First-principles data

rSCAN gives niobium disulphide (C2/m, monoclinic) a density of states within about 0.4 eV of the Fermi level of 0.508 states/eV per atom. SevenNet-0 (machine-learned potential) predicts that dimolybdenum nitride (Pnnm, orthorhombic) has an energy of formation of -0.41 eV/atom. In the lab, Mo2N (phase not stated) shows a formation enthalpy of -19.5 kcal/mol (298 K). r2SCAN meta-GGA predicts that Ca₄CdCuO₆ (C2/m, monoclinic) has a mean distance from Cu to its 4 nearest neighbours of 1.932 Å and a mean distance from Cd to its 4 nearest neighbours of 2.125 Å. SevenNet-l3i5 (machine-learned potential) predicts that PtPb₃SeTe₃ (R3m, rhombohedral) (remark: doubtful: it relaxed to a cell whose proportions differ from the given one's by over 8%) has an elastic constant C44 of 29.82 GPa, a Poisson's ratio (Hill average) of 0.326, a longitudinal speed of sound in a polycrystal of 2.856 km/s, a transverse speed of sound in a polycrystal of 1.453 km/s and an elastic Debye temperature of 156.6 K.